Computed values

With r2SCAN+rVV10, we obtain for the reaction BCl3 → BCl2* + Cl* (dissociative adsorption) on clean α-Al$_{2}$O$_{3}$(0001) surface (in-plane supercell area 1.37 nm²) a B-O distance at the transition state (a bond that the reaction forms) of 1.36 Å, a Cl-Al distance at the transition state (a bond that the reaction forms) of 2.19 Å, a B-Cl distance at the transition state (a bond that the reaction breaks) of 2.45 Å and a lower bound on the transition state's imaginary frequency of 123 cm-1.